At the GGA-PBEsol level, orthorhombic V3Mn6Zn2Cd [Cmmm] (remark: doubtful) shows a ΔH_f of 0.00 eV per atom.

At the PET-OMAD-S (machine-learned potential) level, Ta5Sn [Cmmm] shows a ΔH_f of -0.04 eV per atom.

According to HSE06+D3(BJ), rhombohedral Al4TeSeS2 [R3m] has a ΔH_f of -0.76 eV per atom.

According to WC, tetragonal CaLa2SnO [P4/mmm] (remark: doubtful: it includes the strain energy of another functional's geometry) has a ΔH_f of -1.66 eV per atom.

According to HSE, tetragonal HfIn2Sn [I-4m2] has a ΔH_f of -0.12 eV per atom.

According to GGA-PBEsol, cubic LiBC4As4 [P-43m] has a ΔH_f of 1.18 eV per atom.

According to MACE-MPA-0 (machine-learned potential), cubic Mg4Au4GaHg3 [P-43m] has a ΔH_f of -0.31 eV per atom.

At the LDA level, monoclinic NiAg4Sn [C2/m] (remark: doubtful: it includes the strain energy of another functional's geometry) shows a ΔH_f of 0.08 eV per atom.

At the r2SCAN+D3(BJ)-ATM level, monoclinic TaPt2Se2S3Te [Cm] shows a ΔH_f of -0.59 eV per atom.

At the GGA-PBEsol level, cubic Ba2ScZrO6 [Fm-3m] shows a ΔH_f of -3.13 eV per atom.

According to WC, Re2S2TeSe [Imm2] has a ΔH_f of -0.46 eV per atom.

According to r²SCAN, Sr2CuGa [R3m] has a ΔH_f of -0.28 eV per atom.

According to GGA-PBEsol, trigonal LiNaAg2Se2 [P-3m1] has a ΔH_f of -0.58 eV per atom.

At the PET-OMat-S (machine-learned potential) level, monoclinic K2Al2P2S [C2/m] shows a ΔH_f of -0.81 eV per atom.

According to rVV10, Sc2SiGeSe6 [R3] has a ΔH_f of -0.98 eV per atom.

According to PET-OMat-S (machine-learned potential), monoclinic YAgPb2S4 [P2/m] has a ΔH_f of -0.89 eV per atom.

At the r2SCAN+rVV10 level, cubic MgScPtCu [F-43m] shows a ΔH_f of -0.71 eV per atom.

At the HSE level, orthorhombic MoPtNi2 [Pmm2] (remark: doubtful: it includes the strain energy of another functional's geometry) shows a ΔH_f of -0.05 eV per atom.

At the SCAN level, orthorhombic Ge7C [Pmm2] (remark: doubtful: it includes the strain energy of another functional's geometry) shows a ΔH_f of 0.27 eV per atom.

At the LDA level, monoclinic NaLi2AgSr2S4 [Cm] (remark: doubtful: it includes the strain energy of another functional's geometry) shows a ΔH_f of -1.52 eV per atom.

At the rVV10 level, monoclinic GaScAl2N4 [Cm] (remark: doubtful: it includes the strain energy of another functional's geometry) shows a ΔH_f of -1.07 eV per atom.

According to PET-OMat-S (machine-learned potential), rhombohedral Bi2TeS [R3m] has a ΔH_f of -0.04 eV per atom.

According to r²SCAN, Mg2Cd3SeS4 [Cm] has a ΔH_f of -1.13 eV per atom.

At the GGA-PBEsol level, triclinic RbTlSiSe3 [P1] shows a ΔH_f of -0.70 eV per atom.

According to r²SCAN, I-Cu2WS4 (remark: doubtful: it includes the strain energy of another functional's geometry) has a ΔH_f of -0.55 eV per atom.

At the vdW-DF2 level, triclinic OsSi4Sb4 [P1] shows a ΔH_f of 0.17 eV per atom.

At the r2SCAN+D3(BJ) level, rhombohedral Al3ScO6 [R-3] shows a ΔH_f of -3.26 eV per atom.

According to PET-OMAD-S (machine-learned potential), monoclinic Sn2Si3Ge3 [Pm] has a ΔH_f of 0.10 eV per atom.

According to LDA, rhombohedral Mg5ZnS3Se3 [R3] (remark: doubtful: it includes the strain energy of another functional's geometry) has a ΔH_f of -1.25 eV per atom.

According to PBEsol+SOC, hexagonal HfNbCS [P-6m2] (remark: doubtful: it includes the strain energy of another functional's geometry) has a ΔH_f of -1.17 eV per atom.

According to r²SCAN, Cu3BS4 [I-42m] has a ΔH_f of -0.42 eV per atom.

At the RPA@r2SCAN level, tetragonal TaGe [I41md] shows a ΔH_f of -0.06 eV per atom.